Task: estimate the r2SCAN meta-GGA result for C at the Σ11 (113)[1-10] symmetric tilt grain boundary in fcc Cu (one solute atom per 0.85 nm²) (remark: only its sign was checked against measurements).
Answer: Rice-Wang change in the work of separation per solute atom (negative if embrittling) (solute at its most stable site on either fracture surface) -0.05 eV and change in the work of separation per area (solute at its most stable site on either fracture surface) -0.01 J/m²

Q: What does RPBE//rev-vdW-DF2 give for the bond scission of adsorbed N(CH3)2 that gives CH3NCH2* and H* on ruthenium (0001)?
A: The activation barrier from the adsorbed reactant is 0.46 eV.